Calculated properties

Pd4Pt3Ag (space group C2/m) was studied in r2SCAN, where its absolute local spin moment on Pd including SOC equals 0.00 μ_B, its absolute local spin moment on Pt including SOC equals 0.00 μ_B and its total spin mag. moment incl. SO coupling equals 0.00 μB per formula unit.